DFT results

Q: What does PBE0@PBE give for Sn4Ge2HfSiO16 (Fmmm)?
A: The theoretical lowest direct band-gap energy E_dir is 3.979 eV.

Task: estimate the HSE06@PBE result for Li2NbBiO6 (R-3).
Answer: theoretical lowest direct band-gap energy E_dir 2.753 eV

Q: What does r2SCAN give for TaNbAs2O10 (Pm) (in the TaNbV2O10 lattice)?
A: The theoretical lowest direct band-gap energy E_dir is 1.134 eV.

Task: estimate the HSE06@PBE result for CsLiClBr (R3m) (pressurized to 1 GPa).
Answer: theoretical lowest direct band-gap energy E_dir 5.365 eV

Q: What does PBE give for kesterite Ag2ZnSiSe4?
A: The theoretical lowest direct band-gap energy E_dir is 0.765 eV.

Q: What does HSE06@PBE give for Cd2SeTe (P-4m2) (under biaxial strain of -2.4% in the (001) plane, other dimensions fixed)?
A: The theoretical lowest direct band-gap energy E_dir is 1.292 eV.

Task: estimate the GW (G₀W₀@PBE) result for OsSi (osmium monosilicide) (P2_13) (in the FeSi lattice) (remark: doubtful: the step to a band edge, which was taken from another method's bands, may not hold here).
Answer: theoretical lowest direct band-gap energy E_dir 0.444 eV
As measured, unstrained OsSi (cubic FeSi type, P213) has a band gap of 0.34 eV (300 K).

Task: estimate the HSE06@PBE result for Mg6Zn2Te7Se (Imm2) (ε_biax = -1.5% in the (001) plane).
Answer: theoretical lowest direct band-gap energy E_dir 1.090 eV